Simulation summary

Task: estimate the PET-OMat-S (machine-learned potential) result for tetragonal Pb3S2Se (No. 139) (biaxially strained by -1% in the (001) plane) (remark: without LO-TO splitting).
Answer: highest zone-center phonon frequency 169 cm-1

Task: estimate the r²SCAN+rVV10 result for La2FeAlO6 (Fm-3m) (at 2.5 GPa).
Answer: largest spin moment on one atom 3.890 μB